F-modified Si(100) (1.7 F atoms/nm² added to the clean p(2×2) buckled-dimer surface), recoil ejection of F from the surface, 6.785 eV F recoil perpendicular to and away from the surface, outermost site, 1 F–Si surface bond, cell area 1.18 nm², 0 K, one run
functional: r2SCAN molecular dynamics
normal component of the F kinetic energy after 6.78 fs: 5.18 eV
normal component of the F kinetic energy after 14.93 fs: 3.32 eV
normal component of the F kinetic energy after 23.28 fs: 2.20 eV
normal component of the F kinetic energy after 35.69 fs: 1.40 eV
normal component of the F kinetic energy after 50.7 fs: 1.01 eV
normal component of the F kinetic energy after 67.66 fs: 0.84 eV